## monoclinic C6 Ti2 V1 Zr3 in C2/m, (010) surface plane, 14.3 Å thin film
DFT (r2SCAN) results
D(E) averaged from about 0.2 eV below to about 0.2 eV above EF: 0.282 states/eV per atom

## YScPb in I4/mmm, (100) surface, 4.5 Å film
rev-vdW-DF2 results
D(E) averaged from about 0.2 eV below to about 0.2 eV above EF: 1.702 states/eV per atom